{"compound": "Mn_2 cluster on the bare buckled-dimer Si(100) surface in its p(2×2) cell", "system": "lowest-energy isomer identified, without surface reaction", "method": "HSE06+D3(BJ)//r²SCAN+rVV10", "remark": "the same calculation in r2SCAN+rVV10 missed its lab check", "per-atom atomization energy of the supported cluster, to free atoms and the bare surface [eV]": 2.66}
{"compound": "adsorbed manganese cluster of 2 atoms on single-layer MoTe₂", "system": "lowest-energy isomer identified, without surface reaction", "method": "HSE06+D3(BJ)//r²SCAN+rVV10", "remark": "the same calculation in r2SCAN+rVV10 missed its lab check; an atom lies within the surface; rests on an intact structure that is metastable against reacting with the surface; its magnetic state differs between methods; the flat form isn't level", "per-atom atomization energy of the supported cluster, to free atoms and the bare surface [eV]": 1.29}